| Compound | Space group | Case | Theory | Remark | ΔE_sub [eV] |
|---|---|---|---|---|---|
| ST12 Ge | - | Mn substitutional (Mn_Ge) (site 1 of 2), on 1 of 48 sublattice sites | DFT (r2SCAN) | - | 1.34 |
| V2ZnO4 | #141 | Pb on the vanadium site (Pb_V), on 1 of 8 sublattice sites | DFT (r2SCAN) | doubtful: it includes the strain energy of another functional's geometry | 6.90 |
| Ti5Ba2O9 | #123 | Sr on the Ba site (Sr_Ba), on 1 of 4 sublattice sites | PET-OMAD-S (machine-learned potential) | - | -0.10 |
| AlFe3 | #123 | Cu on the Fe site (Cu_Fe) (next to 4 Al and 10 Fe), on 1 of 24 sublattice sites | DFT (r2SCAN) | - | 0.30 |
| TlSe-type InGaTe2 | I4/mcm | Sb substituting for In, 1 in 8 | hybrid DFT (HSE06) | doubtful: it includes the strain energy of another functional's geometry | 1.87 |
| GaMnGe | #129 | Fe on the Mn site (Fe_Mn), on 1 of 8 sublattice sites | DFT (LDA) | doubtful: it includes the strain energy of another functional's geometry | -0.16 |
| Ni2ScP2 | #164 | Nb on the Sc site (Nb_Sc), on 1 of 6 sublattice sites | AM05 | doubtful: it includes the strain energy of another functional's geometry | 0.90 |
| InSc2Se | #166 | Sn on the In site (Sn_In), on 1 of 7 sublattice sites | DFT (r2SCAN) | - | -0.43 |
| ZnBa2O3 | #15 | Si on the O site (Si_O) (site 1 of 4), on 1 of 12 sublattice sites | MACE-MPA-0+D3(BJ) (machine-learned potential) | - | 5.60 |
| Sn4Si4C3Ge5 | #1 | Ga on the Si site (Ga_Si) (site 1 of 4), on 1 of 8 sublattice sites | DFT (PBEsol) | doubtful: it relaxed to a cell whose proportions differ from the given one's by over 8% | -0.28 |
| HfO2 | #137 | Re on the Hf site (Re_Hf), on 1 of 16 sublattice sites | DFT (LDA) | doubtful: it includes the strain energy of another functional's geometry | 8.62 |
| Tl2GeSe3 | #2 | As on the Se site (As_Se) (site 2 of 3), on 1 of 18 sublattice sites | hybrid DFT (HSE06) | doubtful: it includes the strain energy of another functional's geometry | 2.12 |
| Mo2Ta | #139 | Fe on the Mo site (Fe_Mo), on 1 of 18 sublattice sites | r2SCAN+rVV10 | - | 1.18 |
| SnAu2Ba | #194 | Ge on the Sn site (Ge_Sn), on 1 of 8 sublattice sites | DFT (PBEsol) | - | 0.39 |
| Cu3PtSr2Ge4 | #21 | Al on the Ge site (Al_Ge) (site 3 of 3), on 1 of 12 sublattice sites | MACE-MPA-0 (machine-learned potential) | - | 0.11 |
| ZrCs2Br5I | #107 | Ba on the Cs site (Ba_Cs), on 1 of 8 sublattice sites | SCAN+rVV10 | doubtful: it includes the strain energy of another functional's geometry | -0.45 |
| 1T-TiS2 | P-3m1 | Ru substituting for Ti, 1 in 9 | MS0 | doubtful: it includes the strain energy of another functional's geometry | 4.10 |
| AlPtHf | #189 | Pd on the Pt site (Pd_Pt) (next to 3 Al and 6 Hf), on 1 of 9 sublattice sites | MACE-MPA-0 (machine-learned potential) | - | 0.97 |
| In2PdSc | #12 | Sn on the In site (Sn_In) (12-fold site), on 1 of 16 sublattice sites | DFT (PBEsol) | - | -0.14 |
| ZrTi3Pt4Si4 | Pm | V substituting for Ti (site 1 of 3), 1 in 6 | SevenNet-l3i5 (machine-learned potential) | - | 1.12 |
| Hf2Si | #140 | As on the Si site (As_Si), on 1 of 8 sublattice sites | hybrid DFT (HSE06) | - | -0.52 |
| β-PbO2 | #136 | Br on the O site (Br_O), on 1 of 16 sublattice sites | WC | - | 0.75 |
| Al4GaInSb6 | #6 | Pb on the In site (Pb_In), on 1 of 4 sublattice sites | hybrid DFT (HSE06) | doubtful: it includes the strain energy of another functional's geometry | 1.37 |
| CaLa2CSn | #10 | In on the Sn site (In_Sn), on 1 of 6 sublattice sites | DFT (PBEsol) | - | 1.09 |
| WLuO4Cl | #2 | I on the Cl site (I_Cl), on 1 of 4 sublattice sites | hybrid DFT (HSE06) | doubtful: it includes the strain energy of another functional's geometry | 1.29 |
| Ag5Zr | #123 | Mg on the Ag site (Mg_Ag) (site 3 of 3), on 1 of 20 sublattice sites | DFT (r2SCAN) | - | -0.16 |
| Nb3Te4 | #176 | Mo on the Nb site (Mo_Nb), on 1 of 12 sublattice sites | r2SCAN+D3(BJ) | doubtful: it includes the strain energy of another functional's geometry | 0.85 |
| wolframite-type MoMgO4 | - | Sn on the Mg site (Sn_Mg), on 1 of 4 sublattice sites | DFT (PBEsol) | - | 3.81 |
| CuY3Mg3Si2 | #189 | Hf on the Y site (Hf_Y), on 1 of 9 sublattice sites | DFT (PBEsol) | - | 0.97 |
| rock-salt ScS | - | Ta on the Sc site (Ta_Sc), on 1 of 16 sublattice sites | AM05 | doubtful: it includes the strain energy of another functional's geometry | 3.37 |
| K2SiAs2 | #72 | Al on the Si site (Al_Si), on 1 of 10 sublattice sites | DFT (LDA) | - | -0.21 |
| Ba2CuO3 | Immm | N substituting for O (next to 2 Cu), 1 in 15 | DFT (r2SCAN) | - | 4.27 |